Computed values

LAK + Boltzmann transport predicts that hcp Ru(0001) with 14.8 O atoms per nm², deposited at random and annealed (mean of 2 samples, 101 Å² surface cell) (remark: the same calculation in r2SCAN missed its lab check) has a fraction of drift momentum lost in surface scattering, 1 - p (0 if specular) of 0.512 and a slope of film resistivity versus inverse thickness per surface, thick-film limit of 3.67 μΩ cm nm.